According to HSE, CdZnSi2P4 [I-4, no. 82] has a Young modulus of 125.3 GPa, a rigidity modulus of 50 GPa, a bulk modulus of 87 GPa and a universal elastic anisotropy index A^U of 0.54. According to r²SCAN, MgAl2Ge2 [P-3m1] has a mass density of 3.78 g/cm³, a decomposition energy ΔEd (compound minus competing phases) of -25 meV atom⁻¹, a cohesion energy of 3.46 eV per atom and a total DOS at the Fermi energy of 0.09 per eV per atom. According to r²SCAN, CaSc2O4 [Pnma, no. 62] has an E_f of -3.70 eV per atom. At the r²SCAN level, Ti6Al2N [I4/mmm, no. 139] shows a rigidity modulus of 51 GPa and a Young modulus of 138 GPa. According to r²SCAN, the (013) surface of BaCu4S3 [Pnma] has a surface formation energy of 0.49 J m-2. According to r²SCAN, marcasite-type FeP2 [Pnnm] has a rigidity modulus of 170 GPa and a Young modulus of 392 GPa. At the vdW-DF-cx level, Sb3Se4 [C2/m, no. 12] shows a mass density of 6.01 g/cm³, a decomposition energy ΔEd (compound minus competing phases) of 63 meV atom⁻¹ and a total DOS at the Fermi energy of 0.25 per eV per atom. At the RPBE against the same mixture relaxed again level, PtIn2 [Fm-3m] (compare: mixture) shows a RPBE energy relative to the mixture of competing phases of -40 meV atom⁻¹. At the r²SCAN+U level, Mn3(P2O7)2 [P21/c, no. 14] shows a volume of 12.1 Å³ per atom. At the a learned potential, quasi-harmonic to first order, on a structure that the potential relaxed and DFT didn't level, rock-salt LaSb [Fm-3m] shows a direction-averaged linear CTE at 300 K (MLIP) of 9.8 ppm/K, an average linear CTE (300–1000 K, MLIP) of 10.0 ppm/K, a thermodynamic Grüneisen parameter at 300 K computed with a machine-learned interatomic potential of 1.49, a constant-volume temperature derivative of pressure at 300 K from a machine-learned force field of 1.76 MPa/K, a linear thermal expansion coefficient along the a axis at 300 K from a machine-learning potential of 9.8 ppm/K and a linear thermal expansion coefficient along the b axis at 300 K from a machine-learned potential of 9.8 ppm/K. According to AFQMC on cohesion (with the RPA's size correction), RbBiO2 [C2/c, no. 15] has a cohesive energy from auxiliary-field quantum Monte Carlo of 3.679 eV per atom and a relative correlation contribution to the cohesive energy of 59 %. At the r²SCAN+U level, LaMoO4 [C2/c, no. 15] shows a bulk modulus K of 132 GPa. According to r²SCAN+rVV10, ScCdIn2 [P4/mmm, no. 123] has a bulk modulus K of 74 GPa. At the HSE level, Ca4Se3Cl2 [C2/m] shows a calculated bandgap energy of 3.66 eV. According to r²SCAN, KTaOCl4 [C2] has a mass density of 3.61 g/cm³, a decomposition energy ΔEd (compound minus competing phases) of 1 meV atom⁻¹ and a cohesion energy of 4.53 eV per atom. According to r²SCAN, SmRhGe3 [I4mm, no. 107] has an E_f of -0.71 eV per atom. According to r²SCAN, the HfNi2Al5(001) surface [I4/mmm, no. 139] (nonmagnetic calculation) has a surface formation energy of 2.05 J m-2. At the r²SCAN level, the V3C(10-11) surface [P6322, no. 182] shows an electron work function of 3.66 eV. According to r²SCAN, Cr2TiSe4 [C2/m, no. 12] has a mass density of 5.46 g/cm³, a decomposition energy ΔEd (compound minus competing phases) of -3 meV atom⁻¹, a cohesion energy of 4.12 eV per atom and a total DOS at the Fermi energy of 0.11 per eV per atom. According to r²SCAN+U+rVV10, CrOF [Pmn21, no. 31] has a net spin moment of 0.00 Bohr magnetons per atom. According to r²SCAN, Mn6Co6Ga3Ge [R-3m] has a volume of 12.1 Å³ per atom. According to r²SCAN, Cu15Be [Im-3m, no. 229] has a mass density of 8.87 g/cm³, a cohesion energy of 3.89 eV per atom and a total DOS at the Fermi energy of 0.274 per eV per atom. At the r²SCAN+U level, V7O13 [P-1, no. 2] shows a site magnetic moment (max.) of 1.35 μ_B, a magnetization of 0.52 T, a spin polarization ratio at the Fermi energy (absolute value) of 100 % and a ferromagnetic stabilization energy relative to the lowest competing magnetic order of 5 meV per magnetic atom. At the r²SCAN+rVV10 level, Sr3CaS4 [Cmmm, no. 65] shows a rigidity modulus of 38 GPa and a Young modulus of 92 GPa. At the r²SCAN level, the CaB2C2(001) surface [I4/mcm, no. 140] (remark: may be polar) shows a surface formation energy of 1.88 J m-2. According to r²SCAN, ZrMoN2 [P4/mmm, no. 123] has a mass density of 7.94 g/cm³, a decomposition energy ΔEd (compound minus competing phases) of 222 meV atom⁻¹, a cohesion energy of 6.29 eV per atom and a total DOS at the Fermi energy of 0.34 per eV per atom. According to r²SCAN, MnCo [P4/mmm, no. 123] has a bulk modulus K of 148 GPa. According to r²SCAN, BaSr2MgSi2O8 [P-3m1] has a net spin moment of 0.00 Bohr magnetons per atom. At the the RPA on formation and cohesion (on r²SCAN's orbitals) level, Mn2Co3Si [P-3m1, no. 164] shows a cohesive energy in the random-phase approximation of 3.91 eV per atom. At the r²SCAN level, RhAl8 [I4/mmm, no. 139] shows a tensile strain at maximum stress of 28 % and a c-axis ideal tensile strength σ_ideal of 19.6 GPa. According to r²SCAN, CaBe2Ge2-type LaPt2Ge2 (nonmagnetic calculation) has a mass density of 11.50 g/cm³, a cohesion energy of 5.64 eV per atom and a total DOS at the Fermi energy of 0.53 per eV per atom. At the r²SCAN+rVV10 level, SrS2 [I4/mcm] shows an E_f of -1.66 eV per atom.